With PET-OMat-S (machine-learned potential), we obtain for Ga3Al2Sb5 (R3m) a softest optical mode frequency at q = 0 (negative if unstable) of 33.13 1/cm.
With PET-OMat-S (machine-learned potential), we obtain for WMo (Cmmm) (-3% biaxial strain in the (001) plane) a softest optical mode frequency at q = 0 (negative if unstable) of 138.3 1/cm.
With PBE+D3(BJ), we obtain for a freestanding sheet of GeSSe (ε_biax = +1% in plane) a softest optical mode frequency at q = 0 (negative if unstable) of 132.6 1/cm.
With EAM (force field), we obtain for Pt3Fe (Pm-3m) (same cell size and shape as Ni3Fe) a softest optical mode frequency at q = 0 (negative if unstable) of 132.0 1/cm.
Calculations on β-InSe (P63/mmc) (-4.5% biaxial strain in the (0001) plane, other dimensions held) with PBE+D3(BJ) yield a softest optical mode frequency at q = 0 (negative if unstable) of 22.81 1/cm.
Calculations on SnGe4S2Se3 (R3m) with DFT-PBE yield a softest optical mode frequency at q = 0 (negative if unstable) of 37.54 1/cm.
Calculations on HfTiO4 (P-4m2) with optB88-vdW yield a softest optical mode frequency at q = 0 (negative if unstable) of -133.4 1/cm.
With PET-MAD-S 1.6 (machine-learned potential), we obtain for TaAg3 (Pm-3m) (same cell size and shape as TaIr3) a softest optical mode frequency at q = 0 (negative if unstable) of 128.3 1/cm.
With MACE-MPA-0+D3(BJ) (machine-learned potential), we obtain for CuAu-ordered GaAlN2 (+2% biaxial strain parallel to (001)) a softest optical mode frequency at q = 0 (negative if unstable) of 250.4 1/cm.
Calculations on KLiTe (P4/nmm) with DFT-PBEsol yield a softest optical mode frequency at q = 0 (negative if unstable) of 68.44 1/cm, a mean electronic dielectric constant ε∞ of 4.596, an isotropically averaged refractive index n(λ → ∞) of 2.144 and a refractive index difference ne − no of -0.081.
Calculations on WSSe (R3m) (-0.75% biaxial strain parallel to (0001)) with PBE+D3(BJ) yield a softest optical mode frequency at q = 0 (negative if unstable) of 202.0 1/cm.
Calculations on Sb3AsSe3 (R3m) (same cell size and shape as Tl3AsSe3) with PET-MAD-S 1.6 (machine-learned potential) yield a softest optical mode frequency at q = 0 (negative if unstable) of 41.63 1/cm.
With PET-OMAD-S (machine-learned potential), we obtain for K2CuAs (Cmcm) (-0.75% biaxial strain in the (001) plane) a softest optical mode frequency at q = 0 (negative if unstable) of 52.33 1/cm.
Calculations on NbC (P63/mmc) (on the lattice of NbN) with DFT-PBE yield a softest optical mode frequency at q = 0 (negative if unstable) of 160.2 1/cm.
With MACE-MPA-0 (machine-learned potential), we obtain for Mg4ZnS5 (C2/m) a softest optical mode frequency at q = 0 (negative if unstable) of 63.31 1/cm.
With DFT (LDA), we obtain for a freestanding sheet of Bi2S3 (ε_biax = +2% in plane) a softest optical mode frequency at q = 0 (negative if unstable) of 31.87 1/cm.